Calculated properties

According to r²SCAN, an O atom (bonded to 2 In and 1 Zn at 1.94 to 2.07 Å) in low-density amorphous structure of InGaZnO4 at 5.53 grams per cubic centimetre (pristine, quenched model 2) (remark: such values missed their lab check; a learned potential made the glass) has a ¹⁷O quadrupolar coupling constant C_Q of 5.39 MHz and a quadrupole asymmetry parameter η of 0.35.